Benchmark for CeHg3 (P63/mmc)

Lattice constant a: calculated: PBEsol 6.684 Å | experiment: 6.755 Å (Ni3Sn type)
Lattice constant c: calculated: PBEsol 4.922 Å | experiment: 4.941 Å (Mg3Cd type)